DFT results

MgZnO₂:Ga (space group Pmc2₁) with Ga substituting 6.25% of Zn, [Ga_Zn] = 1.3×10²¹ cm⁻³, long-range-ordered alloy, regularly spaced neutral dopants, constrained to the pristine r2SCAN cell, no SO coupling by LAK on r2SCAN geometries (remark: not checked against measurements) → carrier group velocity at the Fermi surface divided by that of the pristine host band, corrected for the array's zone folding 1, retained spectral weight (unfolded band, Fermi surface) 98 %, site-projected band weight on Ga (Fermi surface) 4.0 %, site-projected band weight at the Fermi surface (replaced atom, before doping) 2.0 %
chlorine-doped Ga₂O₃ in the α (R-3c) phase (Cl on 2.08% of O sites, 1.3×10²¹ Cl atoms per cm³), without spin-orbit coupling, periodic arrangement of neutral dopant atoms, undoped bulk r2SCAN cell dimensions by LAK on r2SCAN geometries (remark: not checked against measurements) → carrier group velocity at the Fermi surface divided by that of the pristine host band, corrected for the array's zone folding 0.99, retained spectral weight (unfolded band, Fermi surface) 98 %, site-projected band weight on Cl (Fermi surface) 1.0 %, site-projected band weight at the Fermi surface (replaced atom, before doping) 1.0 %
C-substituted GaAlAs₂ (P-4m2, 3.12% of As atoms replaced, dopant density 6.8×10²⁰ cm⁻³), long-range-ordered alloy, regularly spaced neutral dopants, constrained to the pristine r2SCAN cell, no SO coupling by TASK on r2SCAN geometries (remark: not checked against measurements) → carrier group velocity at the Fermi surface divided by that of the pristine host band, corrected for the array's zone folding 0.97, retained spectral weight (unfolded band, Fermi surface) 96 %, site-projected band weight on C (Fermi surface) 1.6 %, site-projected band weight at the Fermi surface (replaced atom, before doping) 2.5 %
3C-SiC (F-43m) with Mg on 1.56% of the C sites (7.6×10²⁰ cm⁻³), periodic array of neutral dopants, at the undoped r2SCAN lattice, site symmetry 3m, no spin-orbit coupling by DFT-r2SCAN (remark: not checked against measurements; another form is close in energy, and other methods may prefer it) → normalised unfolded VB group velocity vs. the undoped VB, at the one-hole-per-dopant Fermi level 0.90, spectral weight remaining in the unfolded VB where the Fermi level would lie for one hole per dopant 83 %, Mg site projection of the valence band at the Fermi level of one hole per dopant 0.1 %, valence-band character on the replaced host atom in the undoped crystal at the one-hole-per-dopant Fermi level 1.1 %